Task: estimate the DFT-r2SCAN result for NaIn3Sb2Te2 (P-4m2).
Answer: me* 0.07 mₑ

Q: What does MGGAC give for MgCdSn2P2As2 (P1)?
A: The me* is 0.14 mₑ.

Q: What does WC give for Sb₂InGaS₆ (R3)?
A: The me* is 1.15 mₑ.

Q: What does r2SCAN+D4 give for CsBiSeS (Cm)?
A: The me* is 0.23 mₑ.

Task: estimate the LAK result for Sr₂PtH₄ (I4/mmm).
Answer: me* 0.43 mₑ

Q: What does DFT-r2SCAN give for K₂PbZrTe₄ (P2/m) (remark: doubtful)?
A: The me* is 0.52 mₑ.

Task: estimate the WC result for Rb2LaScS4 (P-3m1).
Answer: me* 0.82 mₑ

Q: What does DFT-PBEsol give for HgMg₅S₄Te₂ (R3)?
A: The me* is 0.23 mₑ.

Q: What does AK13 give for BeCd₄SeTe₄ (Imm2)?
A: The me* is 0.20 mₑ.

Q: What does HLE17 give for Cd₂Pb₃S₂Te₃ (R3m)?
A: The me* is 0.91 mₑ.

Task: estimate the DFT-PBEsol result for KGeP (R3m).
Answer: me* 0.31 mₑ

Q: What does AM05 give for Bi2ZrO5 (Cmc21) (remark: doubtful)?
A: The me* is 0.50 mₑ.

Task: estimate the DFT-r2SCAN result for ScAl₅N₆ (P4̄m2).
Answer: me* 0.57 mₑ

Task: estimate the SCAN result for AlSnO₃ (P3̄1m).
Answer: me* 0.34 mₑ

Q: What does DFT-r2SCAN give for MgCd₅ZnTe₇ (R3m)?
A: The me* is 0.12 mₑ.

Q: What does DFT-r2SCAN give for Sr5Te2S2Se (C2/m) (remark: doubtful)?
A: The me* is 0.40 mₑ.

Task: estimate the DFT-PBEsol result for Na₂MnSnS₄ (I4̄).
Answer: me* 1.28 mₑ

Q: What does DFT-r2SCAN give for Zn₂SnSiSb₂P₂ (P1)?
A: The me* is 0.32 mₑ.

Task: estimate the DFT-HSE06 result for Na₄LiInO₄ (C2).
Answer: me* 0.41 mₑ

Q: What does r2SCAN+rVV10 give for Rb2PbCd2Se4 (C2/m)?
A: The me* is 0.51 mₑ.

Task: estimate the DFT-r2SCAN result for MgHg₂ZnSeTe₃ (Cm).
Answer: me* 0.07 mₑ

Task: estimate the DFT-PBEsol result for InAl4As4Sb (Imm2).
Answer: me* 0.11 mₑ

Q: What does DFT-PBEsol give for SnZnSe2 (Cm)?
A: The me* is 0.72 mₑ.

Task: estimate the r2SCAN+SOC result for CsSnGaCl₆ (P312).
Answer: me* 1.45 mₑ

Task: estimate the DFT-PBEsol result for BaCaBiF (P4/nmm).
Answer: me* 0.72 mₑ

Q: What does MS1 give for CsZnP (P-6m2) (remark: doubtful)?
A: The me* is 0.18 mₑ.

Q: What does DFT-HSE06 give for KNaMg₂As₂ (P4mm)?
A: The me* is 0.16 mₑ.

Q: What does r2SCAN+D3(BJ) give for Sr₂AlBiO₆ (I4/m)?
A: The me* is 0.38 mₑ.

Task: estimate the TASK result for Li₂BiSbTe₄ (P2/m) (remark: doubtful).
Answer: me* 0.23 mₑ

Q: What does SCAN+rVV10 give for SiGeS₄ (P2₁)?
A: The me* is 0.93 mₑ.

Task: estimate the DFT-PBEsol result for TaRhPb (F4̄3m).
Answer: me* 0.27 mₑ

Q: What does TASK give for RbMgSb (P4/nmm)?
A: The me* is 0.33 mₑ.